First-principles data

At the r2SCAN level, an O atom (bonded to 2 In and 1 Ga; 3.30 Å from the defect) at an O vacancy (charge 0; the missing O was bonded to 1 In, 1 Ga and 2 Zn; nearest metals In at 1.5 Å, Ga at 1.8 Å, Zn at 2.2 Å, Zn at 2.7 Å and Ga at 3.5 Å) in melt-quenched amorphous InGaZnO$_4$ (quench rate 3 K/ps) (remark: such values missed their lab check; a learned potential made the glass; includes a lasting rearrangement of the glass) shows a quadrupole coupling C_Q of ¹⁷O of 3.75 MHz and a field-gradient asymmetry η of 0.32.